Computed values

[DD-RSH-CAM] zinc-blende ZnSe [F-43m], Pb on Zn's site: distance from the Pb atom to its nearest neighbour, Se (charge +2) = 2.62 Å, displacement of the Pb atom from the lattice site (charge +2) = 0.08 Å, distance from the Pb atom to its nearest neighbour, Se (charge +1) = 2.73 Å, displacement of the Pb atom from the lattice site (charge +1) = 0.06 Å, distance from the Pb atom to its nearest neighbour, Se (charge 0) = 2.79 Å, displacement of the Pb atom from the lattice site (charge 0) = 0.30 Å